When the (100) surface of CoFe (Cmmm) (4.2 Å film) is calculated with PBEsol, the magnetic moment is 2.29 μB/atom. We ran HSE06@PBE on a F-on-O substitution (F$_{O}$) in monoclinic caustic soda (P2$_1$/m) (under +0.75% of biaxial strain in the (010) plane, 25% F) and found that its calculated gap between filled and empty levels is 2.359 eV, its net spin moment of the cell is 1 μB and its largest spin moment on one atom is 0.181 μB. In experiments on the (111) surface of Ag (Fm-3m), the work function is 4.5 eV (single crystal, (111) face, 298 K, UPS secondary electron cutoff). When a (1 1 1)-oriented surface of cubic metallic silver (Fm$\bar{3}$m) (21.5 Å film) is calculated with PBE, the work function is 4.42 eV. We ran r2SCAN on a (1 1 0)-oriented surface of cubic Fe$_3$Sn (Fm$\bar{3}$m) (6.3 Å film) and found that its density of states within about 0.2 eV of the Fermi level is 0.573 states/eV per atom, its spin polarisation near the Fermi level is -50.06 % and its largest spin moment on one atom is 2.859 μB. When monoclinic Pt$_3$Au$_2$Cu (C2/m) is calculated with MACE-MPA-0 (machine-learned potential), the volume is 15.8 Å³/atom. When tetragonal NiMn (P4/mmm) is calculated with r²SCAN+rVV10, the largest spin moment on one atom is 3.302 μB. We ran HSE06@PBE on a (1 0 0)-oriented surface of tetragonal Al$_3$PAs$_2$ (I$\bar{4}$m2) (4.0 Å film) and found that its ionization potential is 6.18 eV. We ran PBEsol on a (1 0 0)-oriented surface of orthorhombic PtNi$_3$Al$_4$ (Cmmm) (14.6 Å film) and found that its density of states within about 0.2 eV of the Fermi level is 0.450 states/eV per atom.